Q: What does r2SCAN on HSE06 geometries give for the Sn-N pair (Sn_{Si}–N_{Si}) in diamond cubic Si (space group Fd-3m) (charge 0, spin 1/2, about C3v symmetry, nucleus: Si with 3 Si at 2.33 to 2.34 Å and 1 Sn at 2.54 Å, 2.54 Å from the atom with the most spin, mean of 3 alike)?
A: The N↑ − N↓ in the atom's Voronoi cell is 0.039 electrons.

Q: What does PBEsol on HSE06 geometries give for the O-B pair (O_{i}–B_{Si}) in 4H-SiC (4H polytype, charge 0, spin 1/2, on the hexagonal site of Si, about C1 symmetry, nucleus: Si with 4 C at 1.86 to 1.91 Å, 1.86 Å from the atom with the most spin)?
A: The N↑ − N↓ in the atom's Voronoi cell is 0.000 electrons.

Task: estimate the DD-PBE0 on HSE06 geometries result for the O self-interstitial in monoclinic HfO2 (charge -1, spin 1/2, about C1 symmetry, nucleus: Hf with 8 O at 2.05 to 2.32 Å, 2.18 Å from the atom with the most spin) (remark: this charge is never the stable one).
Answer: N↑ − N↓ in the atom's Voronoi cell -0.012 electrons